Computed values

Compound	Symmetry	System	Functional	Seebeck coefficient at room temperature and an electron concentration of 10²⁰ cm⁻³ with a scattering rate proportional to the density of states [μV/K]	Thermopower at p = 10²⁰ cm⁻³ and T = 300 K with a scattering rate proportional to the density of states [μV/K]
Cu₂GeSe₂S	Cc, No. 9	temperature: 300, doping: 20	scattering in proportion to the density of states in r²SCAN with spin-orbit coupling	59	74
ScInTe₃	Cmc2₁, No. 36	temperature: 300, doping: 20	scattering in proportion to the density of states in r²SCAN with spin-orbit coupling	-141	23
ScRhTe	F4̄3m, No. 216	temperature: 300, doping: 20	scattering in proportion to the density of states in r²SCAN with spin-orbit coupling	-168	39